DFT results

thermal ALD of CoSi on Co/Si-terminated CoSi(100) using Co(CH2CHCH2)(CO)3 and then SiH2I2, doses: 10 Pa for 2 s then 100 Pa for 10 s, with 5 s purges
functional: a mean-field microkinetic model on rev-vdW-DF2 (worse than guessing on published processes)
remark: this model missed its lab check; growth from the precursor alone may be false; the model has no sink for the precursor's carbon, so any that stays limits growth; some by-products' volatility is assumed; by-products leave only because the model's crowding weakens their binding; self-limited growth, off the film's composition, with solid SiC favoured
net GPC (Co, 100 °C): 0.18 atoms/nm²
net GPC (Si, 100 °C): 0.37 atoms/nm²

thermal ALD of CoSi2 on Si-terminated CoSi2(111) from CoCl2, then Si2Cl6, then H2, doses: 10 Pa for 2 s then 100 Pa for 10 s then 100 Pa for 10 s, with 5 s purges
functional: a mean-field microkinetic model on RPBE//rev-vdW-DF2 (worse than guessing on published processes)
remark: this model missed its lab check; growth from the precursor alone may be false; some by-products' volatility is assumed; saturation is unsure, as dense layers rebuild the surface; no growth of CoSi2; that may be false, as this functional puts deposition too far uphill; not yet steady
net GPC (Co, 100 °C): 0.00 atoms/nm²
net GPC (Si, 100 °C): 0.00 atoms/nm²